{"compound": "Y9C", "space_group": "No. 63", "method": "r2SCAN", "highest magnetic moment on any atom [μ_B]": 0.47, "saturation magnetization [T]": 0.09, "absolute DOS spin polarization at E_F [%]": 6, "energy by which FM order is favored over the best competing order [meV per magnetic atom]": -12}
{"compound": "K2MoBr6", "space_group": "No. 128", "method": "r2SCAN+U+rVV10", "highest magnetic moment on any atom [μ_B]": 1.64, "saturation magnetization [T]": 0.00, "energy by which FM order is favored over the best competing order [meV per magnetic atom]": -3}